Simulation summary

amorphous SiO2 with 4.1 OH per nm², band of the rock of CH2 bonded to two C (mixed with the rock of CH2 bonded to C and N; the higher in wavenumber of 2 such; 2 modes per cell) at the reacting site after the step O-H* + SiMe3(NC4H8) → O-SiMe2(NC4H8)* + CH4, 1.5 nm² cell / r2SCAN+rVV10 (remark: one small patch, and a learned potential made the glass; the product may have lower forms) / weight of the assigned motion in the band: 33 %
clean Cu(111), reaction Co(C5H5)(CO)* → Co(C5H5)* + CO* (further dissociation; following CoCp(CO)2 → Co(C5H5)(CO)* + CO*; the grafted Co is bonded to three Cu of the surface), 0.88 nm² cell / r2SCAN+rVV10 / E_ZPE(TS) − E_ZPE(initial state): -0.05 eV / ΔZPE of reaction: -0.05 eV
BN (F-43m), interstitial H, net spin 0 μB at charge +1 and 1 μB at charge 0 / r2SCAN meta-GGA (remark: such energies were too low in their lab check) / vertical photoluminescence energy for electron capture at charge +1: 0.81 eV / vertical absorption energy for exciting an electron from the defect at charge 0 to the conduction band: 2.47 eV / Eem for hole capture at q = 0 (vertical, if radiative): 2.52 eV / E_abs for hole photoemission to the valence band from q = +1 (vertical): 4.19 eV
bixbyite In2O3(111) fluorinated to 10.1 F nm⁻², etch step *InF3 + *O + HF(g) + HF(g) → *InF3-F + *O-H + HF(g) (HF splitting its H-F bond over InF3 and O, with a second HF as the proton's relay), at a site with one In that starts bonded to O at 2.09, O at 2.17, O at 2.29, F at 2.11, F at 2.16 and F at 2.24 Å, 1.78 nm² cell / HSE06-D3(BJ)//r2SCAN+rVV10 (remark: not checked against measurements; a higher saddle may lie on the way; a lower path may exist; a surface atom is also pulled from its site; the saddle covers only a later part of the step; the surface has many forms, and lower ones may exist) / reaction barrier measured from the adsorbed initial state: 1.25 eV / ΔE‡ measured from the separated reactants: -0.01 eV / maximum energy increase from any state to any later state along the reaction path, counting desorption: 1.25 eV